Formula & System & Functional & Remark & Result \\
\hline
GaN (P63mc) with In on 6.25% of the Ga sites (2.7×10²¹ cm⁻³) & periodic array of neutral dopants, at the undoped r2SCAN lattice, no spin-orbit coupling & LAK on r2SCAN geometries & not checked against measurements & impurity scattering potential for electrons (rms matrix element times cell volume) at q = 0.61 Å⁻¹ and 1.21 eV from the conduction band edge 41 eV Å³ \\
β-Ga2O3 (C2/m) with V on 1.67% of the Ga sites (6.3×10²⁰ cm⁻³) & periodic array of neutral dopants, site beside 6 O, at the undoped r2SCAN lattice, no spin-orbit coupling & TASK on r2SCAN geometries & not checked against measurements & impurity scattering potential for electrons (rms matrix element times cell volume) at q = 0.56 Å⁻¹ and 0.92 eV from the conduction band edge 39 eV Å³ \\
anatase TiO$_2$ (I41/amd) doped with Sn on 1.56% of the Ti sites (4.6×10²⁰ cm⁻³) & neutral dopants in a periodic supercell, undoped r2SCAN lattice parameters, without SOC & r²SCAN & not checked against measurements & impurity scattering potential for electrons (rms matrix element times cell volume) at q = 0.66 Å⁻¹ and 0.12 eV from the conduction band edge 61 eV Å³ \\
InAs:P (F-43m, N_P = 2.8×10²⁰ cm⁻³, 1.56% of As sites) & ordered neutral dopants, r2SCAN+rVV10 lattice parameters of the pristine host, spin-orbit coupling neglected & LAK on r2SCAN geometries & not checked against measurements & impurity scattering potential for electrons (rms matrix element times cell volume) at q = 0.45 Å⁻¹ and 1.25 eV from the conduction band edge 15 eV Å³ \\
silicon-doped TiO$_2$ in the anatase (I41/amd) structure (Si on 6.25% of Ti sites, 1.8×10²¹ Si atoms per cm³) & neutral dopants in a periodic supercell, undoped r2SCAN lattice parameters, without SOC & r²SCAN & not checked against measurements & impurity scattering potential for electrons (rms matrix element times cell volume) at q = 0.66 Å⁻¹ and 0.12 eV from the conduction band edge 26 eV Å³ \\
InSb (F-43m) with Bi on 3.12% of the Sb sites (4.5×10²⁰ cm⁻³) & periodic array of neutral dopants, at the undoped r2SCAN+rVV10 lattice, no spin-orbit coupling & r²SCAN & not checked against measurements & impurity scattering potential for electrons (rms matrix element times cell volume) at q = 0.83 Å⁻¹ and 0.74 eV from the conduction band edge 17 eV Å³ \\
Zn2SnO4 (P4122) with Zr on 12.5% of the Sn sites (1.5×10²¹ cm⁻³) & periodic array of neutral dopants, at the undoped r2SCAN lattice, no spin-orbit coupling & LAK on r2SCAN geometries & not checked against measurements & impurity scattering potential for electrons (rms matrix element times cell volume) at q = 0.81 Å⁻¹ and 1.69 eV from the conduction band edge 45 eV Å³ \\
tungsten-doped Ga$_2$O$_3$ in the α (R-3c) phase (W on 6.25% of Ga sites, 2.6×10²¹ W atoms per cm³) & neutral dopants in a periodic supercell, undoped r2SCAN lattice parameters, without SOC & HSE06 on r2SCAN geometries & not checked against measurements & impurity scattering potential for electrons (rms matrix element times cell volume) at q = 0.86 Å⁻¹ and 1.91 eV from the conduction band edge 11 eV Å³ \\
InN:Sn (P63mc, [Sn] = 2.0×10²¹ cm⁻³, 6.25% of In sites) & neutral dopants in a periodic supercell, undoped r2SCAN lattice parameters, without SOC & HSE06 on r2SCAN geometries & not checked against measurements & impurity scattering potential for electrons (rms matrix element times cell volume) at q = 0.55 Å⁻¹ and 1.44 eV from the conduction band edge 49 eV Å³ \\
MgZnO$_2$ (Pmc2₁) with 3.12% Zr on the Mg site, 6.6×10²⁰ Zr atoms/cm³ & ordered alloy, neutral dopants in a periodic supercell, undoped r2SCAN lattice parameters, without SOC & r²SCAN & not checked against measurements & impurity scattering potential for electrons (rms matrix element times cell volume) at q = 0.56 Å⁻¹ and 0.78 eV from the conduction band edge 89 eV Å³ \\
InGaZnO4 (R3m) with B on 11.1% of the Ga sites (1.4×10²¹ cm⁻³) & crystal with Ga and Zn in separate layers, periodic array of neutral dopants, at the undoped r2SCAN lattice, site symmetry m, no spin-orbit coupling & HSE06 on r2SCAN geometries & not checked against measurements; another form is close in energy, and other methods may prefer it & impurity scattering potential for electrons (rms matrix element times cell volume) at q = 0.73 Å⁻¹ and 1.51 eV from the conduction band edge 52 eV Å³ \\
Se-doped AlAs (F-43m, 6.25% of As sites substituted, 1.4×10²¹ cm⁻³) & neutral dopants in a periodic supercell, undoped r2SCAN lattice parameters, without SOC & LAK on r2SCAN geometries & not checked against measurements & impurity scattering potential for electrons (rms matrix element times cell volume) at q = 1.11 Å⁻¹ and 0.00 eV from the conduction band edge 50 eV Å³ \\